Computed values

formula  symmetry  case  theory  remark  result
In3AlAs4  P-43m  Be on In's site, an ordered alloy, in the growth that favours it most, with chemical potentials relative to the elements of -0.11 eV for Be and -0.42 eV for In  r²SCAN+rVV10 with HSE06 band edges + a hydrogenic model with r²SCAN's band mass  not checked against measurements  energy of formation for net charge 0 with the electron chemical potential at the VBM 0.88 eV
uncovered (111) face of iridium  -  band of the bend of CH bonded to two C and Ir (mixed with the C-C stretch of CH bonded to two C and Ir; skeletal bend at CH bonded to two C and Ir; the 5th highest in wavenumber of 6 such; one mode per cell) at the reacting site after the step Pt(MeCp)Me3 → Pt(MeCp)Me2* + Me*, A_cell = 1.0 nm²  r²SCAN+rVV10  not checked against measurements; other bonds also changed, which the equation doesn't show; the product may have lower forms  IIR per cell (E ⊥ surface) 0.8 km/mol